Calculated properties

Task: estimate the DFT (LDA) result for a (11-20) film of LaAl2Ge2 (about 8 Å thick, with Y for the outermost La).
Answer: electron work function 4.10 eV

Task: estimate the HSEsol result for PdMnSrAs2(100) surface (I-4m2, #119) (8.3 Å film) (remark: doubtful: this k-mesh is coarse for a metal).
Answer: electron work function 4.06 eV

Task: estimate the mBEEF result for Mo4V(0001) surface (R-3m, #166) (13.4 Å film).
Answer: electron work function 3.91 eV

Task: estimate the vdW-DF-C09 result for Cu5Rh(100) surface (Cmmm, #65) (3.7 Å film).
Answer: electron work function 4.90 eV

Task: estimate the DFT-PBEsol result for Ti2Te(110) surface (I4/mmm, #139) (12.3 Å film).
Answer: electron work function 3.70 eV

Q: What does hybrid DFT (HSE06) give for Ni7Pd3(110) surface (C2/m, #12) (10.4 Å film)?
A: The electron work function is 4.25 eV.

Task: estimate the vdW-DF-cx result for Nb3N(100) surface (Pnma, #62) (8.2 Å film).
Answer: electron work function 3.82 eV

Q: What does DFT-PBEsol give for the (111) surface of Ba2Sr6Au (Fm-3m) (21.1 Å film)?
A: The electron work function is 2.57 eV.

Task: estimate the AM05 result for RhSc5Mg4(101) surface (P4/mmm, #123) (9.6 Å film).
Answer: electron work function 2.67 eV

Q: What does mBEEF give for rock-salt YS(001) surface (13.6 Å film) (remark: doubtful)?
A: The electron work function is 2.46 eV.

Task: estimate the DFT (r2SCAN) result for the (010) surface of Hf3BSe3 (P21/m) (8.9 Å film).
Answer: electron work function 4.82 eV

Q: What does DFT (LDA) give for a substitutional Zn impurity at the Ga site in a sheet of GaBNP (1 in 8) (remark: doubtful)?
A: The electron work function is 5.87 eV.

Q: What does DFT-PBEsol give for CuRh3(11-20) surface (R-3m, #166) (4.0 Å film)?
A: The electron work function is 4.48 eV.

Task: estimate the r2SCAN-L result for InNiCoSb(100) surface (P21, #4) (19.4 Å film).
Answer: electron work function 4.37 eV

Q: What does DFT (r2SCAN) give for NiCoIr2(100) surface (I-4m2, #119) (7.2 Å film) (remark: doubtful)?
A: The electron work function is 5.12 eV.

Task: estimate the HSE12s result for the (100) surface of Ru2NiCuAl4 (I4mm) (4.0 Å film).
Answer: electron work function 4.73 eV